Computed values

Calculations on TiNb₃MoNi intermetallic in I4/mmm, no. 139 with HSEsol (remark: doubtful: the cell and its end members may not have kept one structure) yield a mixing energy relative to Ti₄MoNi and Nb₄MoNi in the P4/mmm structure of -59.87 meV atom⁻¹.